Calculated properties

compound  space group  system  functional  remark  result
NaLaSnO$_4$  No. 129  -  PBEsol  -  calculated E$_g$^dir 2.503 eV
SiGeO$_4$  No. 1  under an applied pressure of 6 GPa  r2SCAN  -  V/N 11 Å³ per atom
Ca$_4$Au  No. 221  -  PBEsol  -  electronic density of states near the Fermi level (within about 0.2 eV) 1.033 states/eV per atom; Drude ħω_p (rms average over x, y and z) 3.196 eV; direction-averaged ρλ 24.16 10⁻¹⁶ Ω m²
CaCuO2  P4/mmm  +3% biaxial strain in the (100) plane  SOGGA  -  lowest zone-centre optic mode frequency (negative when imaginary) -37.62 cm⁻¹
Pb$_2$CdSn$_2$S$_5$  No. 166  +1.5% (0001) biaxial strain, out-of-plane dimension fixed  PBEsol  -  strain energy per atom 4.689 meV/atom; half-trace of the in-plane stress tensor (compression negative) 2.050 GPa
Mg$_2$Cd$_3$Se$_5$  No. 8  -  PBEsol  -  V/N 27 Å³ per atom
MgHg$_3$ZnTe$_5$  No. 160  -  r2SCAN+D3(BJ)-ATM  -  V/N 33 Å³ per atom
HfZrS$_2$Se$_2$  No. 8  -  HSE06+D3  without LO-TO splitting  highest optical phonon frequency at Γ 316 cm⁻¹